Within r2SCAN, the Y_{Al}-C_{Al} complex in α-alumina (space group R-3c) (remark: C_Al–Y_Al(-3) can rearrange into a lower defect; C_Al–Y_Al(-3) is lower with its parts further apart; C_Al–Y_Al(-3) has rearranged away from the named sites; C_Al–Y_Al(-4) has rearranged away from the named sites; the host may rearrange around C_Al–Y_Al(-4)) is found to have a (-3/-4) defect level above the top of the valence band of 5.26 eV.